Task: estimate the r²SCAN result for Ga3PSe3 in No. 31.
Answer: crystal density 4.76 g/cm^3, energy above the lowest-energy combination of other phases 6 meV per atom and crystal binding energy relative to isolated atoms 3.43 eV/atom

Q: What does vdW-DF3-opt2 give for GeSe2 (germanium diselenide) in No. 164?
A: The volume per atom is 22.7 Å3/atom.

Q: What does r2SCAN+rVV10 give for La2CoGaO6 in R-3?
A: The shear elastic modulus is 70 GPa and the modulus of elasticity in tension is 188 GPa.

Task: estimate the r2SCAN+rVV10 result for As4Te4(011) in No. 14.
Answer: surface energy 0.22 J m-2

Task: estimate the HSE result for Ba2LaSbO6 in No. 148.
Answer: computed direct band gap 6.00 eV, computed band gap with SOC 5.94 eV, crystal density 6.54 g/cm^3 and energy above the lowest-energy combination of other phases -58 meV per atom

Task: estimate the the study of a defect (r2SCAN+rVV10, along one configuration coordinate) result for vanadium at the Si position in Ag2MgSiTe4 in No. 121.
Answer: defect luminescence FWHM at 300 K 0.17 eV

Task: estimate the r²SCAN result for CaZrN2 in No. 166.
Answer: lowest E_f (antisite pair) 1.09 eV

Task: estimate the r²SCAN result for Ba3SrO4 in No. 221.
Answer: formation energy per atom -2.78 eV/atom

Q: What does r²SCAN give for a dilute Cu solute in CoNiSi4 in R-3m?
A: The solution energy of Cu on the Si site is 0.68 eV, the Si-site substitutional solution enthalpy of Cu at solute saturation is 0.70 eV and the volume change per Cu atom substituting for Si is 1.2 Å^3.

Task: estimate the r²SCAN result for a (001) slab of Cs2UO4 (cesium monouranate) in No. 139.
Answer: surface energy 0.10 J m-2

Q: What does HSE give for La2S3 (lanthanum(III) sulfide) in No. 62?
A: The computed bandgap energy is 1.72 eV.
In experiments on La2S3 (phase not stated), the band gap is 2.91 eV.

Task: estimate the r2SCANh result for LuBi7Ti16O44 in No. 1.
Answer: computed band gap with SOC 3.44 eV, crystal density 6.28 g/cm^3 and energy above the lowest-energy combination of other phases 15 meV per atom